Relaxed structures from a DFT study of ZrCl4 adsorbed on Ge(100)-(2×1), with one SH and one H on each dimer, and every SH on the same side of the row

They can include metastable forms and reference structures, such as a clean host or a free molecule. Learned potentials proposed many of the starting structures, and made any amorphous part.

A slab (Cl4Ge56H24S4Zr), relaxed in r2SCAN+rVV10 with the first 32 atoms held:
89
Lattice="11.3135 0 0 0 11.3135 0 0 0 33" pbc="T T F"
H 3.677 0.849 5.008
H 9.332 0.846 5.002
H 4.809 1.98 5.006
H 10.468 1.982 5.001
H 0.847 3.673 5.001
H 6.505 3.678 5.008
H 1.982 4.81 5.002
H 7.637 4.81 5.006
H 3.675 6.502 5
H 9.333 6.506 5.008
H 4.812 7.638 5.001
H 10.465 7.64 5.005
H 0.85 9.334 5.009
H 6.503 9.33 5.001
H 1.98 10.467 5.006
H 7.641 10.466 5
Ge 2.828 0 5.938
Ge 8.485 0 5.938
Ge 0 2.828 5.938
Ge 5.657 2.828 5.938
Ge 2.828 5.657 5.938
Ge 8.485 5.657 5.938
Ge 0 8.485 5.938
Ge 5.657 8.485 5.938
Ge 1.414 1.414 7.353
Ge 7.071 1.414 7.353
Ge 4.243 4.243 7.353
Ge 9.899 4.243 7.353
Ge 1.414 7.071 7.353
Ge 7.071 7.071 7.353
Ge 4.243 9.899 7.353
Ge 9.899 9.899 7.353
Ge 11.292 0.021 8.759
Ge 8.501 2.808 8.759
Ge 2.809 2.853 8.763
Ge 0.028 5.634 8.755
Ge 5.633 5.677 8.763
Ge 2.85 8.458 8.754
Ge 8.464 8.507 8.759
Ge 5.675 11.299 8.76
Ge 4.246 1.424 10.098
Ge 7.062 4.237 10.095
Ge 9.913 7.073 10.078
Ge 1.415 9.89 10.078
Ge 9.9 1.421 10.248
Ge 7.064 9.899 10.246
Ge 1.425 4.253 10.258
Ge 4.23 7.061 10.256
Ge 8.507 5.647 11.43
Ge 2.838 11.293 11.436
Ge 5.646 2.84 11.489
Ge 0.018 8.472 11.454
Ge 8.478 0.007 11.693
Ge 0.004 2.843 11.703
Ge 2.813 5.672 11.749
Ge 5.638 8.486 11.697
Ge 7.16 7.001 12.949
Ge 1.486 1.319 12.963
Ge 7.002 1.483 13.013
Ge 9.834 4.333 13.01
Ge 9.976 9.831 12.961
Ge 4.152 9.964 13.013
Ge 4.299 4.183 13.07
Ge 1.329 7.168 13.062
Ge 3.38 2.222 14.227
Ge 6.267 5.105 14.213
Ge 9.005 7.977 14.228
Ge 5.167 0.481 14.272
Ge 8.006 3.317 14.271
Ge 10.767 6.196 14.3
Ge 2.288 9.044 14.307
Ge 0.501 10.805 14.257
H 5.492 0.135 15.729
H 8.35 3 15.73
H 11.06 5.834 15.76
H 2.664 8.731 15.758
H 1.544 2.941 16.15
Cl 2.74 5.753 16.068
H 5.553 6.955 16.132
S 8.421 8.819 16.228
S 11.181 0.224 16.269
S 2.736 2.369 16.404
S 6.117 5.76 16.392
H 10.341 10.502 16.488
H 8.252 7.633 16.841
Zr 3.931 4.556 17.805
Cl 5.63 2.872 17.851
Cl 4.646 6.288 19.244
Cl 2.2 3.867 19.25

A slab (Cl4Ge56H24S4Zr), relaxed in r2SCAN+rVV10 with the first 32 atoms held:
89
Lattice="11.3135 0 0 0 11.3135 0 0 0 33" pbc="T T F"
H 3.677 0.849 5.008
H 9.332 0.846 5.002
H 4.809 1.98 5.006
H 10.468 1.982 5.001
H 0.847 3.673 5.001
H 6.505 3.678 5.008
H 1.982 4.81 5.002
H 7.637 4.81 5.006
H 3.675 6.502 5
H 9.333 6.506 5.008
H 4.812 7.638 5.001
H 10.465 7.64 5.005
H 0.85 9.334 5.009
H 6.503 9.33 5.001
H 1.98 10.467 5.006
H 7.641 10.466 5
Ge 2.828 0 5.938
Ge 8.485 0 5.938
Ge 0 2.828 5.938
Ge 5.657 2.828 5.938
Ge 2.828 5.657 5.938
Ge 8.485 5.657 5.938
Ge 0 8.485 5.938
Ge 5.657 8.485 5.938
Ge 1.414 1.414 7.353
Ge 7.071 1.414 7.353
Ge 4.243 4.243 7.353
Ge 9.899 4.243 7.353
Ge 1.414 7.071 7.353
Ge 7.071 7.071 7.353
Ge 4.243 9.899 7.353
Ge 9.899 9.899 7.353
Ge 11.293 0.023 8.758
Ge 8.506 2.808 8.759
Ge 2.808 2.852 8.761
Ge 0.025 5.635 8.758
Ge 5.633 5.677 8.761
Ge 2.848 8.462 8.758
Ge 8.463 8.505 8.758
Ge 5.676 11.295 8.759
Ge 4.245 1.42 10.093
Ge 7.067 4.24 10.089
Ge 9.907 7.074 10.082
Ge 1.415 9.899 10.084
Ge 9.906 1.422 10.249
Ge 7.064 9.894 10.246
Ge 1.423 4.251 10.257
Ge 4.227 7.058 10.254
Ge 8.501 5.647 11.44
Ge 5.65 2.838 11.471
Ge 0.009 8.481 11.451
Ge 2.834 11.308 11.45
Ge 8.485 0.001 11.686
Ge 0.009 2.842 11.711
Ge 2.809 5.67 11.745
Ge 5.637 8.476 11.698
Ge 1.493 1.337 12.997
Ge 7.01 1.482 12.989
Ge 9.838 4.334 13.013
Ge 7.153 6.996 12.97
Ge 1.319 7.17 13.048
Ge 9.975 9.835 12.971
Ge 4.147 9.952 13.008
Ge 4.309 4.179 13.051
Ge 5.182 0.467 14.246
Ge 3.418 2.231 14.238
Ge 6.262 5.084 14.224
Ge 9.006 7.976 14.233
Ge 8.009 3.307 14.261
Ge 10.765 6.199 14.301
Ge 2.282 9.036 14.304
Ge 0.507 10.808 14.265
H 5.515 0.141 15.711
H 8.34 2.972 15.72
Cl 2.717 5.673 15.654
H 11.053 5.849 15.763
H 2.661 8.717 15.755
H 5.612 6.905 16.169
S 11.229 0.228 16.289
S 8.44 8.775 16.256
S 2.872 2.55 16.436
S 6.064 5.665 16.428
H 10.495 10.445 16.573
H 8.265 7.57 16.832
H 3.668 1.583 16.927
Zr 3.601 4.94 17.808
Cl 4.12 7.044 18.748
Cl 5.097 3.436 18.872
Cl 1.581 4.585 18.944

A slab (Cl4Ge56H24S4Zr), relaxed in r2SCAN+rVV10 with the first 32 atoms held:
89
Lattice="11.3135 0 0 0 11.3135 0 0 0 33" pbc="T T F"
H 3.677 0.849 5.008
H 9.332 0.846 5.002
H 4.809 1.98 5.006
H 10.468 1.982 5.001
H 0.847 3.673 5.001
H 6.505 3.678 5.008
H 1.982 4.81 5.002
H 7.637 4.81 5.006
H 3.675 6.502 5
H 9.333 6.506 5.008
H 4.812 7.638 5.001
H 10.465 7.64 5.005
H 0.85 9.334 5.009
H 6.503 9.33 5.001
H 1.98 10.467 5.006
H 7.641 10.466 5
Ge 2.828 0 5.938
Ge 8.485 0 5.938
Ge 0 2.828 5.938
Ge 5.657 2.828 5.938
Ge 2.828 5.657 5.938
Ge 8.485 5.657 5.938
Ge 0 8.485 5.938
Ge 5.657 8.485 5.938
Ge 1.414 1.414 7.353
Ge 7.071 1.414 7.353
Ge 4.243 4.243 7.353
Ge 9.899 4.243 7.353
Ge 1.414 7.071 7.353
Ge 7.071 7.071 7.353
Ge 4.243 9.899 7.353
Ge 9.899 9.899 7.353
Ge 11.29 0.019 8.757
Ge 8.506 2.807 8.758
Ge 2.809 2.851 8.758
Ge 0.02 5.637 8.76
Ge 5.637 5.681 8.76
Ge 2.851 8.466 8.758
Ge 8.462 8.506 8.763
Ge 5.677 11.29 8.758
Ge 4.239 1.409 10.084
Ge 7.072 4.244 10.087
Ge 9.895 7.068 10.093
Ge 1.413 9.9 10.085
Ge 9.892 1.405 10.249
Ge 1.42 4.248 10.249
Ge 4.257 7.086 10.252
Ge 7.06 9.891 10.257
Ge 5.667 2.815 11.444
Ge 8.477 5.659 11.466
Ge 0.006 8.479 11.452
Ge 2.832 11.305 11.45
Ge 0.001 2.822 11.686
Ge 2.841 5.677 11.697
Ge 5.642 8.505 11.745
Ge 8.467 11.307 11.711
Ge 1.484 1.337 12.975
Ge 6.978 1.476 13.018
Ge 4.315 4.161 12.974
Ge 9.831 4.297 12.983
Ge 7.135 7.002 13.044
Ge 1.37 7.171 13.007
Ge 9.976 9.826 12.997
Ge 4.143 10 13.049
Ge 3.332 2.316 14.245
Ge 6.229 5.055 14.225
Ge 10.857 6.122 14.23
Ge 9.093 7.884 14.223
Ge 5.109 0.556 14.303
Ge 8.006 3.307 14.264
Ge 2.279 9.037 14.31
Ge 0.503 10.814 14.267
Cl 5.686 8.62 15.607
H 8.345 2.981 15.724
H 11.173 5.793 15.698
H 5.464 0.262 15.763
H 2.605 8.652 15.758
H 4.417 5.746 16.167
S 11.182 0.264 16.269
S 2.535 2.869 16.26
S 5.652 5.285 16.433
S 8.813 8.333 16.462
H 10.318 10.565 16.49
H 3.734 3.205 16.773
H 9.683 7.409 16.907
Zr 6.346 7.773 17.796
Cl 4.214 7.31 18.689
Cl 6.727 9.83 18.853
Cl 7.792 6.294 18.962

A slab (Cl4Ge56H24S4Zr), relaxed in r2SCAN+rVV10 with the first 32 atoms held:
89
Lattice="11.3135 0 0 0 11.3135 0 0 0 33" pbc="T T F"
H 3.677 0.849 5.008
H 9.332 0.846 5.002
H 4.809 1.98 5.006
H 10.468 1.982 5.001
H 0.847 3.673 5.001
H 6.505 3.678 5.008
H 1.982 4.81 5.002
H 7.637 4.81 5.006
H 3.675 6.502 5
H 9.333 6.506 5.008
H 4.812 7.638 5.001
H 10.465 7.64 5.005
H 0.85 9.334 5.009
H 6.503 9.33 5.001
H 1.98 10.467 5.006
H 7.641 10.466 5
Ge 2.828 0 5.938
Ge 8.485 0 5.938
Ge 0 2.828 5.938
Ge 5.657 2.828 5.938
Ge 2.828 5.657 5.938
Ge 8.485 5.657 5.938
Ge 0 8.485 5.938
Ge 5.657 8.485 5.938
Ge 1.414 1.414 7.353
Ge 7.071 1.414 7.353
Ge 4.243 4.243 7.353
Ge 9.899 4.243 7.353
Ge 1.414 7.071 7.353
Ge 7.071 7.071 7.353
Ge 4.243 9.899 7.353
Ge 9.899 9.899 7.353
Ge 11.293 0.023 8.76
Ge 2.806 2.847 8.758
Ge 8.509 2.806 8.761
Ge 0.023 5.63 8.761
Ge 5.634 5.678 8.755
Ge 2.846 8.47 8.761
Ge 8.466 8.507 8.756
Ge 5.675 11.294 8.762
Ge 4.233 1.413 10.095
Ge 7.067 4.243 10.082
Ge 9.902 7.072 10.081
Ge 1.415 9.911 10.096
Ge 4.24 7.069 10.243
Ge 7.08 9.904 10.246
Ge 9.909 1.418 10.257
Ge 1.407 4.223 10.256
Ge 8.487 5.653 11.439
Ge 0.005 8.483 11.447
Ge 2.82 0.012 11.482
Ge 5.661 2.821 11.451
Ge 8.496 0.004 11.708
Ge -0.001 2.821 11.745
Ge 2.818 5.651 11.693
Ge 5.657 8.49 11.687
Ge 7.005 1.491 13.004
Ge 4.315 4.174 12.993
Ge 9.81 4.328 13.012
Ge 7.149 7.01 12.975
Ge 1.342 7.137 12.991
Ge 9.993 9.831 13.002
Ge 4.182 9.971 12.992
Ge 1.474 1.322 13.086
Ge 6.208 5.121 14.223
Ge 10.769 6.209 14.232
Ge 2.351 8.964 14.246
Ge 5.171 0.494 14.266
Ge 3.411 2.278 14.26
Ge 7.957 3.352 14.269
Ge 8.999 7.982 14.251
Ge 0.568 10.706 14.316
H 5.518 0.149 15.719
Cl 11.212 2.831 15.691
H 8.245 3.021 15.737
H 11.139 5.881 15.686
H 2.726 8.607 15.691
H 4.808 6.389 16.221
S 8.428 8.646 16.306
S 5.814 5.516 16.413
S 3.12 2.731 16.494
S 0.124 11.037 16.487
H 4.104 3.67 16.555
H 7.727 7.521 16.568
H 0.181 9.717 16.756
Cl 2.205 6.037 17.325
Zr 0.827 4.116 17.477
Cl 10.109 5.078 18.179
Cl 1.307 2.887 19.394
